Compound	Symmetry	Case	Functional	Remark	Enthalpy with the R3 phase taken as zero [meV per atom]
AlO6Y3	No. 36	under 9 GPa	optB86b-vdW	doubtful: it includes the strain energy of another functional's geometry	-86.06